First-principles data

## amorphous InGaZnO4 (a-InGaZnO4), O atom (bonded to 1 In, 1 Ga and 1 Zn; 3.65 Å from the defect) at interstitial H (charge -1; as H on metal; nearest metals Ga at 1.7 Å, Zn at 1.7 Å, Zn at 2.8 Å, Ga at 3.1 Å and Zn at 3.2 Å)
r²SCAN results
remark: not checked against measurements; a learned potential made the glass; usually not the lowest form at this charge; without the cell's charged background, about 0.2 eV higher per unit of positive charge; with the core hole its sign may differ
initial-state O 1s core-level binding energy shift relative to the O average in the defect-free film: -0.41 eV
change in the atom's initial-state O 1s binding energy on introducing the defect: 0.02 eV